O⁻ formation from gas-phase RuOCl2⁻ by neutral loss of RuCl2 by ωB97M-V//ωB97X-D3(BJ) (remark: not checked against measurements; unsure, as CCSD(T) disagrees) -> dissociation energy at 0 K 5.68 eV
gas-phase unimolecular decomposition of the TeBr(NH2) cation to Te(NH2) + Br⁺ by ωB97M-V//ωB97X-D3(BJ) (remark: not checked against measurements) -> dissociation energy at 0 K 5.63 eV
the gas-phase dissociation Zn(OtBu)⁺ → Zn⁺ + OtBu by ωB97M-V//ωB97X-D3(BJ) (remark: not checked against measurements; the ion is at best metastable) -> dissociation energy at 0 K 2.64 eV
reaction Ge(SH)3⁺(g) → Ge(SH)2(g) + SH⁺(g) by ωB97M-V//ωB97X-D3(BJ) (remark: not checked against measurements) -> dissociation energy at 0 K 4.68 eV
the gas-phase dissociation GaMe2(SMe)⁺ → GaMe(SMe)⁺ + CH3 by ωB97M-V//ωB97X-D3(BJ) (remark: not checked against measurements) -> dissociation energy at 0 K 1.20 eV
reaction RhBr(CO)2⁺(g) → RhBr(CO)(g) + CO⁺(g) by ωB97M-V//ωB97X-D3(BJ) (remark: not checked against measurements) -> dissociation energy at 0 K 6.81 eV
gas-phase dissociation InMe(SH)⁻ → In(SH) + CH3⁻ by ωB97M-V//ωB97X-D3(BJ) (remark: not checked against measurements) -> dissociation energy at 0 K 2.71 eV
gas-phase dissociation InH3(py)⁻ → InH3⁻ + pyridine, py: pyridine by ωB97M-V//ωB97X-D3(BJ) (remark: not checked against measurements) -> dissociation energy at 0 K 0.87 eV
the gas-phase dissociation FeCpEt(CO)⁻ (rearranged) → FeCp(CO) + C2H5⁻ by ωB97M-V//ωB97X-D3(BJ) (remark: not checked against measurements; the double hybrid and the other functionals disagree) -> dissociation energy at 0 K 2.91 eV
gas-phase reaction TeCl3⁻ → TeCl2⁻ + Cl by ωB97M-V//ωB97X-D3(BJ) (remark: not checked against measurements) -> dissociation energy at 0 K 2.66 eV
gas-phase dissociation Cu(acac)(NH3)⁺ → Cu(acac)⁺ + NH3, acac: acetylacetonato by ωB97M-V//ωB97X-D3(BJ) (remark: not checked against measurements; the double hybrid and the other functionals disagree) -> dissociation energy at 0 K 2.31 eV
gas-phase dissociation GaHMe2⁺ → GaMe2⁺ + H by ωB97M-V//ωB97X-D3(BJ) (remark: not checked against measurements) -> dissociation energy at 0 K 0.39 eV